DFT results

## NaLiTe [P4/nmm], (100) surface, 11.2 Å film
WC results
ionization potential: 4.65 eV

## Hf1 Mg1 O3(10-11) surface [R-3], 13.1 Å thick layer
r2SCAN+D3(BJ) results
ionization potential: 6.52 eV

## Bi2 O2 S3 Sr2(010) surface [C2/m], 7.9 Å thick layer
HSE06 results
ionization potential: 5.06 eV

## Bi1 Ca1 I6 K1(11-20) surface [P312], 7.9 Å thick layer
HSE06 results
ionization potential: 6.97 eV

## As5 B1 Ga2 In2(010) surface [Cm], 4.0 Å thick layer
HSE06 results
ionization potential: 5.62 eV

## MgCuInTe3 [Cm], (010) surface, 6.6 Å film
HSE03 results
ionization potential: 5.36 eV

## BaGaSnH [P3m1], (11-20) surface, 11.3 Å film
WC results
ionization potential: 3.72 eV

## Cs2LuAgF6 [Fm-3m], (110) surface, 9.7 Å film
PBEsol results
ionization potential: 5.81 eV

## ordered SnSe1.5Te0.5 [Pm], two-dimensional structure, 2-layer stack
HSE06+D3 results
remark: doubtful
ionization potential: 6.01 eV

## Al1 N6 Sc2 Y3(010) surface [C2/m], 9.8 Å thick layer
HSE06 results
ionization potential: 3.45 eV

## Bi1 Sb1 Sc2(010) surface [Pbcm], 3.6 Å thick layer
sX-LDA results
remark: doubtful: this k-mesh is coarse for a metal
ionization potential: 5.26 eV

## HgZnTe2 [Pna21], (100) surface, 7.7 Å film
HISS results
ionization potential: 5.80 eV